crystal	system	theory	remark	net GPC (Rh, 100 °C) [atoms/nm²]
thermal atomic layer deposition of Rh on Rh(111) using Rh(CH2CHCH2)3, O2 and CH3OH, pulsed in that order	doses: 10 Pa for 2 s then 100 Pa for 10 s then 100 Pa for 10 s, with 5 s purges	a mean-field microkinetic model on rev-vdW-DF2 (worse than guessing on published processes)	this model missed its lab check; depends on steps whose barriers are unknown; the model has no sink for the precursor's carbon, so any that stays limits growth; no growth of Rh, with solid C favoured; that may be false, as this functional puts deposition too far uphill	0.00